First-principles data

Calculations on ZnAl2Te4 (space group I-4) with LDA yield an energy relative to the P-42m phase of -4.88 meV/atom.